First-principles data

At the GGA-PBEsol level, a thin film exposing the (110) face of intermetallic SrMgLaIn (t ≈ 14 Å, outermost In atoms replaced with Hg) shows an average nearest-neighbor distance ⟨dNN⟩ of 3.292 Å, a thickness t measured between outermost atomic centres of 11.41 Å and a first-neighbor distance from a substitutional site to the film's host atoms of 3.184 Å.
At the HSE level, the (110) face of cubic rubidium potassium phosphide (RbK2P) [Fm-3m] (slab thickness = 11.2 Å) shows an average nearest-neighbor distance ⟨dNN⟩ of 3.382 Å, a slab thickness d between the centres of the outermost atoms of 9.353 Å and a shortest nearest-neighbor distance of 3.320 Å.